Calculated properties

Compound	Space group	Functional	Result
orthorhombic BiLaBaO4	Imma, orthorhombic	r2SCAN + spin-orbit coupling	valence spin splitting 0.00 meV; valence spin splitting coefficient α 0.00 eV Å; conduction spin splitting 0.00 meV; conduction spin splitting coefficient α 0.00 eV Å
tetragonal Au2ZnO4	I41/amd, tetragonal	r2SCAN + spin-orbit coupling	valence spin splitting 0.00 meV; valence spin splitting coefficient α 0.00 eV Å; conduction spin splitting 0.00 meV; conduction spin splitting coefficient α 0.00 eV Å
SrCdTi2O6	C2/c	r2SCAN + spin-orbit coupling	valence spin splitting 0.00 meV; valence spin splitting coefficient α 0.00 eV Å; conduction spin splitting 0.00 meV; conduction spin splitting coefficient α 0.00 eV Å
orthorhombic Li4CaB2O6	Pnnm, orthorhombic	r2SCAN + spin-orbit coupling	valence spin splitting 0.00 meV; valence spin splitting coefficient α 0.00 eV Å; conduction spin splitting 0.00 meV; conduction spin splitting coefficient α 0.00 eV Å
rhombohedral K4Rb3CsBr8	R-3m, rhombohedral	r2SCAN + spin-orbit coupling	valence spin splitting 0.00 meV; valence spin splitting coefficient α 0.00 eV Å; conduction spin splitting 0.00 meV; conduction spin splitting coefficient α 0.00 eV Å
monoclinic Li6NBr3	P21/c, monoclinic	r2SCAN + spin-orbit coupling	valence spin splitting 0.00 meV; valence spin splitting coefficient α 0.00 eV Å; conduction spin splitting 0.00 meV; conduction spin splitting coefficient α 0.00 eV Å
trigonal HgY2I6	P-31m, trigonal	r2SCAN + spin-orbit coupling	valence spin splitting 0.00 meV; valence spin splitting coefficient α 0.00 eV Å; conduction spin splitting 0.00 meV; conduction spin splitting coefficient α 0.00 eV Å
monoclinic C4H10N2	P21/c, monoclinic	r2SCAN + spin-orbit coupling	valence spin splitting 0.00 meV; valence spin splitting coefficient α 0.00 eV Å; conduction spin splitting 0.00 meV; conduction spin splitting coefficient α 0.00 eV Å
C13H17ClN4O	P-1	r2SCAN + spin-orbit coupling	valence spin splitting 0.00 meV; valence spin splitting coefficient α 0.00 eV Å; conduction spin splitting 0.00 meV; conduction spin splitting coefficient α 0.00 eV Å
monoclinic AlCsP2S7	C2, monoclinic	r2SCAN + spin-orbit coupling	valence spin splitting 0.00 meV; conduction spin splitting 3 meV
monoclinic SnTlLiF4	P21/m, monoclinic	r2SCAN + spin-orbit coupling	valence spin splitting 0.00 meV; valence spin splitting coefficient α 0.00 eV Å; conduction spin splitting 0.00 meV; conduction spin splitting coefficient α 0.00 eV Å
triclinic C16H12F3NO3	P-1, triclinic	r2SCAN + spin-orbit coupling	valence spin splitting 0.00 meV; valence spin splitting coefficient α 0.00 eV Å; conduction spin splitting 0.00 meV; conduction spin splitting coefficient α 0.00 eV Å
Ga2Te3	Cc	r2SCAN + spin-orbit coupling	valence spin splitting 0.00 meV; valence spin splitting coefficient α 0.12 eV Å; conduction spin splitting 24 meV
α-BaZr(PO4)2	C2/m	r2SCAN + spin-orbit coupling	valence spin splitting 0.00 meV; valence spin splitting coefficient α 0.00 eV Å; conduction spin splitting 0.00 meV; conduction spin splitting coefficient α 0.00 eV Å
monoclinic BiK2CsCl6	C2/c, monoclinic	r2SCAN + spin-orbit coupling	valence spin splitting 0.00 meV; valence spin splitting coefficient α 0.00 eV Å; conduction spin splitting 0.00 meV; conduction spin splitting coefficient α 0.00 eV Å
triclinic C16H18NO3P	P-1, triclinic	r2SCAN + spin-orbit coupling	valence spin splitting 0.00 meV; valence spin splitting coefficient α 0.00 eV Å; conduction spin splitting 0.00 meV; conduction spin splitting coefficient α 0.00 eV Å
C14H11KO4	C2/c	r2SCAN + spin-orbit coupling	valence spin splitting 0.00 meV; valence spin splitting coefficient α 0.00 eV Å; conduction spin splitting 0.00 meV; conduction spin splitting coefficient α 0.00 eV Å
RaSe2	C2/c	r2SCAN + spin-orbit coupling	valence spin splitting 0.00 meV; valence spin splitting coefficient α 0.00 eV Å; conduction spin splitting 0.00 meV; conduction spin splitting coefficient α 0.00 eV Å
C2H3O7PU	P21/c	r2SCAN + spin-orbit coupling	valence spin splitting 0.00 meV; valence spin splitting coefficient α 0.00 eV Å; conduction spin splitting 0.00 meV; conduction spin splitting coefficient α 0.00 eV Å
triclinic SrNaP3O9	P-1, triclinic	r2SCAN + spin-orbit coupling	valence spin splitting 0.00 meV; valence spin splitting coefficient α 0.00 eV Å; conduction spin splitting 0.00 meV; conduction spin splitting coefficient α 0.00 eV Å
AgPN2	I-42d	r2SCAN + spin-orbit coupling	valence spin splitting 110 meV; conduction spin splitting 0.00 meV
N-Nb2O5	-	r2SCAN + spin-orbit coupling	valence spin splitting 0.00 meV; valence spin splitting coefficient α 0.00 eV Å; conduction spin splitting 0.00 meV; conduction spin splitting coefficient α 0.00 eV Å
orthorhombic MgF2	Imma, orthorhombic	r2SCAN + spin-orbit coupling	valence spin splitting 0.00 meV; valence spin splitting coefficient α 0.00 eV Å; conduction spin splitting 0.00 meV; conduction spin splitting coefficient α 0.00 eV Å
monoclinic SnGeO3	C2/c, monoclinic	r2SCAN + spin-orbit coupling	valence spin splitting 0.00 meV; valence spin splitting coefficient α 0.00 eV Å; conduction spin splitting 0.00 meV; conduction spin splitting coefficient α 0.00 eV Å